First-principles data

## non-defect O atom near the interface of a-InGaZnO₄ with an a-SiO₂ overlayer (interface model 2), 0.5 Å into the amorphous InGaZnO4 from interface 1, total charge +1, reaction: O-H → H on another O, sought towards the channel's middle
DFT-HSE06 results
remark: one path at one site in one model; an end point may not be fully relaxed; may include a change elsewhere in the stack; not checked against measurements
activation energy for the reverse reaction, Ea,r: 0.45 eV

## a-Al₂O₃/a-InGaZnO₄ interface with a nearby oxygen vacancy, 0.4 Å into the amorphous Al2O3 from interface 2, total charge 0, reaction: the O vacancy + H2 → 2 H on its cations
RPBE results
remark: one path at one site in one model; the H2 is bound to the site; not checked against measurements
activation energy for the reverse reaction, Ea,r: 1.09 eV

## near-interface N dangling bond back-bonded to three Ga for SiO₂ on polar GaN faces, 1.0 Å into the GaN from interface 2, the N face, (000-1), of GaN against SiO2, total charge 0, reaction: N• + H2 → N-H + H
LC-ωPBE results
remark: one path at one site in one model; the products have a lower arrangement; not checked against measurements
activation energy for the reverse reaction, Ea,r: 1.22 eV

## SiO₂/Si₀.₇₅Ge₀.₂₅(001) interface with the Si₀.₇₅Ge₀.₂₅ strained to Si, Si dangling bond (backed by two Si and one Ge, a centre of the Pb family) near the interface, 0.9 Å into the Si0.75Ge0.25 from interface 1, total charge 0, reaction: Si-H + H2O → Si-OH + H2
DFT-r2SCAN results
remark: one path at one site in one model; an end point may not be fully relaxed; not checked against measurements
activation energy for the reverse reaction, Ea,r: 1.81 eV

## a Ge dangling bond (backed by two Ge and one O) near the interface of Al2O3 on Ge(001), 0.3 Å into the Ge from interface 2, the lower (001) face of Ge against Al2O3, total charge 0, reaction: Ge• + HF → Ge-F + H
RPBE results
remark: one path at one site in one model; the released atom ends up bonded, not free; a doubtful saddle; no saddle lies above both ends; not checked against measurements
activation energy for the reverse reaction, Ea,r: 0.22 eV

## fluorinated monoclinic HfO2(-111), with 18.3 F per nm², etch step *HfF5 + HCl(g) → *HfF5-Cl + H (on 1 F) (HCl splitting its H-Cl bond), 1.31 nm² cell
HSE06-D3(BJ)//r2SCAN+rVV10 results
remark: not checked against measurements; other bonds change too; the product isn't quite the equation's; the surface is metastable, as it has a lower form
backward reaction barrier: 0.65 eV

## near-interface Si dangling bond (back bonds: 2 Si, 1 O) in SiO₂ on Si(001), 1.2 Å into the Si from interface 1, total charge 0, reaction: Si• + H2O → Si-OH + H
LC-ωPBE results
remark: one path at one site in one model; the released atom ends up bonded, not free; an end point may not be fully relaxed; more than one step, with one saddle converged; not checked against measurements
activation energy for the reverse reaction, Ea,r: 1.36 eV

## Ge(100)-(2×1):H with one H per dimer atom, etch step (*Ge)GeF3 + HCl(g) → *GeH + GeClF3(g) (HCl breaking the last Ge-Ge back bond; once the site has reacted with 2 HF), 1.28 nm² surface cell
HSE06-D3(BJ)//r2SCAN+rVV10 results
remark: r2SCAN+rVV10 missed its lab check on barriers; may include the relief of strain in an etched pit; other bonds change too
reverse barrier from an intermediate: 0.63 eV

## amorphous InGaZnO4 with 6.9 OH per nm², etch step *In + *OH + HF(g) + H2O(g) → *In-F + H2O(g) + H2O(g) (HF turning OH into H2O, with H2O as the proton's relay, with its F going to In), 1.16 nm² cell
ωB97M-V//r2SCAN+rVV10 results
remark: not checked against measurements; a barrierless path may exist; a higher saddle may lie on the way; one patch of a glass that a learned potential made; the saddle covers only a later part of the step; the saddle covers only part of the step; the surface is metastable, as it has a lower form
reverse barrier height referenced to the adsorbed products: 0.22 eV

## otherwise H-passivated Si(001)-2×1 surface with non-rebonded SB steps, reaction SiH2(g) → SiH2* (addition to dangling bonds; the Si atom bridges the two sites) at two neighbouring atoms of a step's edge (bare Si and bare Si), 4.73 nm² surface cell
HSE06-D3(BJ)//r2SCAN+rVV10 results
remark: r2SCAN+rVV10 missed its lab check on barriers; a barrierless path may exist; a spin crossing wasn't calculated
backward reaction barrier: 1.32 eV

## carbon dangling bond with three silicon back bonds near the interface between SiO₂ and the polar surfaces of 4H-SiC, 0.8 Å into the 4H-SiC from interface 2, the C face, (000-1), of 4H-SiC against SiO2, total charge +1, reaction: C-H → bare C + H in a nearby bond
HISS results
remark: one path at one site in one model; the bonds that change differ from those named; the same calculation in HSE06 missed its lab check
activation energy for the reverse reaction, Ea,r: 1.22 eV

## near-interface Si dangling bond (back bonds: 2 Si, 1 O) in a HfO₂/SiO₂/Si(001) stack, 0.6 Å into the Si from interface 1, the upper (001) face of Si against SiO2, total charge 0, reaction: Si-H + H2O → Si-OH + H2
RPBE results
remark: one path at one site in one model; the products have a lower arrangement; not checked against measurements
activation energy for the reverse reaction, Ea,r: 1.23 eV
reaction energy, ΔE: 1.87 eV

## an O vacancy near the interface of amorphous HfO2 on amorphous In3GaZn2O8, 2.8 Å into the amorphous In3GaZn2O8 from interface 2, total charge +1, reaction: H in the O vacancy → the vacancy + H on a nearby anion
DFT-r2SCAN results
remark: one path at one site in one model; the products have a lower arrangement; not checked against measurements
activation energy for the reverse reaction, Ea,r: 0.76 eV

## •N=Si2 center near the Si₃N₄ interface with polar GaN surfaces, 2.4 Å into the amorphous Si3N4 from interface 2, the N face, (000-1), of GaN against Si3N4, total charge 0, reaction: N-H + H′2 → N-H′ + HH′
DFT-HSE06 results
remark: one path at one site in one model; an end point may not be fully relaxed; more than one step, with one saddle converged; not checked against measurements
activation energy for the reverse reaction, Ea,r: 1.10 eV

## a Si dangling bond (backed by two Ge and one Si) near the interface of HfO2/SiO2 on Si0.75Ge0.25(001) strained to Si, 0.6 Å into the Si0.75Ge0.25 from interface 4, the lower (001) face of Si0.75Ge0.25 against SiO2, total charge +1, reaction: Si-H → bare Si + H in a nearby bond
DFT-r2SCAN results
remark: one path at one site in one model; the same calculation in HSE06 missed its lab check
activation energy for the reverse reaction, Ea,r: 0.73 eV

## bare MgO(100), etch step *OH + *OH → *O + H2O(g) (H2O forming from OH and a neighbouring OH; once the site has reacted with 2 HCl), 1.41 nm² cell
r2SCAN+rVV10 results
remark: not checked against measurements; a higher saddle may lie on the way; the initial surface may have a lower form; the saddle covers only a later part of the step; the saddle covers only part of the step
reverse activation barrier with respect to the adsorbed final state: 0.35 eV

## a-Al₂O₃/a-SiO₂ interface with a nearby oxygen vacancy, 2.6 Å into the amorphous Al2O3 from interface 1, total charge +1, reaction: H in the O vacancy → the vacancy + H on a nearby anion
DFT-r2SCAN results
remark: one path at one site in one model; the products have a lower arrangement; not checked against measurements
activation energy for the reverse reaction, Ea,r: 0.48 eV
reaction energy, ΔE: 3.08 eV

## fluorinated β-Ga2O3(010), with 11.6 F per nm², ligand transfer F* + HCl → Cl* + HF, which hands Cl to a top Ga atom (originally bonded to 3 F and 2 O), 1.37 nm² cell
r2SCAN+rVV10 results
remark: this method missed its lab check on barriers; a higher saddle may lie on the way; the saddle covers only a later part of the step; the saddle covers only part of the step; the saddle may be that of another motion; the surface is metastable, as it has a lower form
reverse barrier height referenced to the adsorbed products: 0.80 eV

## Ge dangling bond backed by two Ge atoms and one Si atom near the interface of SiO₂ on Si₀.₂₅Ge₀.₇₅(001) at its own lattice constant, 0.5 Å into the Si0.25Ge0.75 from interface 2, total charge 0, reaction: Ge-H → bare Ge + H in a nearby bond
RPBE results
remark: one path at one site in one model; the products have a lower arrangement; the same calculation in HSE06 missed its lab check
activation energy for the reverse reaction, Ea,r: 0.68 eV
reaction energy, ΔE: 1.37 eV

## GaAs (001) (clean, c(4x4) beta reconstruction), reaction PH3(g) → PH2* + H* (dissociative adsorption) at the two atoms of one dimer (bare As and bare As), dimer at the centre of its block, simulation cell of 1.28 nm²
HSE06-D3(BJ)//r2SCAN+rVV10 results
remark: r2SCAN+rVV10 missed its lab check on barriers; other bonds change too
backward reaction barrier: 0.65 eV

## an O vacancy near the interface of amorphous HfO2 on amorphous In2O3, 2.6 Å into the amorphous In2O3 from interface 2, total charge 0, reaction: the O vacancy + H2 → 2 H on its cations
DFT-HSE06 results
remark: one path at one site in one model; may include a change elsewhere in the stack; not checked against measurements
activation energy for the reverse reaction, Ea,r: 1.26 eV

## α-cristobalite SiO2(101) with 4.9 single silanols per nm², reaction O-Mo(NMe2)3* + H2O → O-Mo(NMe2)2(OH)* + HNMe2 (co-reactant's ligand exchange; following O-H* + Mo(NMe2)4 → O-Mo(NMe2)3* + HNMe2; the grafted Mo is bonded to one O of the surface), 1.63 nm² cell
r2SCAN+rVV10 results
remark: this method missed its lab check on barriers; a lower path may exist; a structure isn't fully relaxed
Eb,rev referenced to the adsorbed products: 0.36 eV
effective energy barrier including the desorption step (largest climb from any state to any later state): 0.92 eV

## fluorinated monoclinic ZrO2(-111), with 18.0 F per nm², etch step *ZrF5 + *O + HF(g) + H2O(g) → *ZrF5-F + *O-H + H2O(g) (HF splitting its H-F bond over ZrF5 and O, with H2O as the proton's relay), 1.33 nm² cell
rev-vdW-DF2//r2SCAN+rVV10 results
remark: not checked against measurements; a barrierless path may exist; a higher saddle may lie on the way; other bonds change too; the product is barely a minimum; the product isn't quite the equation's; the saddle covers only a later part of the step; the saddle covers only part of the step; the saddle may be that of another motion; the surface is metastable, as it has a lower form
reverse barrier height referenced to the adsorbed products: -0.03 eV

## a-Al₂O₃/a-InGa₃Zn₂O₈ interface with a nearby oxygen vacancy, 2.3 Å into the amorphous InGa3Zn2O8 from interface 2, total charge +2, reaction: H in the O vacancy + H on a nearby anion → the vacancy + H2
DFT-HSE06 results
remark: one path at one site in one model; the H2 is bound to the site; may include a change elsewhere in the stack; the end is hardly a minimum; more than one step, with one saddle converged; not checked against measurements
activation energy for the reverse reaction, Ea,r: 0.01 eV